DFT results

1. intermetallic Ba8AuBi5 [I-4]: r²SCAN shifted to the HSE06 gap with spin–orbit coupling long-wavelength index of refraction 3.66, electronic dielectric constant 13.4, n(589 nm) 3.07, double refraction at long wavelengths 0.324, optical anisotropy Δn (589 nm) 0.017, energy at which direct absorption first reaches 1 per micrometre 0.71 eV
2. C20H14F2 [P21/c]: r²SCAN+rVV10 shifted to the HSE06 gap long-wavelength index of refraction 1.95, electronic dielectric constant 3.81, n(589 nm) 2.08, double refraction at long wavelengths 0.411, optical anisotropy Δn (589 nm) 0.506, reciprocal dispersive power 8.7